First-principles data

When Ge substituting for Al (site 1 of 2) in InAl2P3 (R3) (1 in 16) is calculated with r2SCAN+rVV10 (remark: doubtful: it includes the strain energy of another functional's geometry), the energy of substitution is 2.30 eV. When an In-on-Zn substitution in Zn$_{4}$Pd$_{4}$Ba$_{3}$ (I$\bar{4}$2m) (substituted fraction x = 1/12) is calculated with optPBE-vdW (remark: doubtful: it includes the strain energy of another functional's geometry), the energy of substitution is -0.08 eV. We ran r2SCAN+rVV10 on a Fe-on-Al substitution in sodalite-type Al$_{6}$Ca$_{4}$O$_{13}$ (substituted fraction x = 1/12) and found that its energy of substitution is 4.59 eV. We ran DFT (r2SCAN) on a Ge-on-P substitution in In$_{4}$NPAs$_{2}$ (Pmm2) (substituted fraction x = 1/4) and found that its energy of substitution is 1.50 eV. We ran WC on a Cd-on-Li substitution in MgLiH$_{3}$ (R$\bar{3}$) (substituted fraction x = 1/8) (remark: doubtful: it includes the strain energy of another functional's geometry) and found that its energy of substitution is 2.93 eV. We ran r2SCAN+D3(BJ)-ATM+SOC on Si substituting for Sb (site 5 of 5) in In2Al6As3Sb5 (R3m) (1 in 15) (remark: doubtful: it includes the strain energy of another functional's geometry) and found that its energy of substitution is 1.19 eV. When a Mn-on-Cu substitution in stannite SnCdCu$_{2}$S$_{4}$ (I$\bar{4}$2m) (substituted fraction x = 1/8) is calculated with PET-OMat-S (machine-learned potential), the energy of substitution is -0.05 eV. When a Cr-on-Ni substitution (site 2 of 2) in alpha-MoNiO$_{4}$ (substituted fraction x = 1/4) is calculated with r2SCAN+rVV10, the energy of substitution is -1.65 eV.